Calculations on the (100) face of Y2Si3N4O3 (space group P-421m, tetragonal) (11.5 Å thick) with DFT-PBEsol (remark: doubtful: it includes the strain energy of another functional's geometry) yield a surface energy of 2.51 J m⁻².
With DFT (LDA), we obtain for the (010) surface of TiO2 (space group Pnma) (7.4 Å film) a surface energy of 0.58 J m⁻². Experimentally, TiO2 (rutile, P42/mnm) has a mean surface energy of 2.2 J/m² (anhydrous surface).
Calculations on the (11-20) face of wurtzite zinc telluride (4.3 Å thick) with DFT-PBEsol yield a surface energy of 0.27 J m⁻². Measurements on ZnTe (F-43m) find a surface energy of 0.56 J/m² ((110) face, fracture energy, fracture experiments).
Calculations on the (010) face of iridium platinum germanide (IrPtGe2) (space group Pmc21, orthorhombic) (6.3 Å thick) with DFT-PBEsol (remark: doubtful: it includes the strain energy of another functional's geometry) yield a surface energy of 2.01 J m⁻².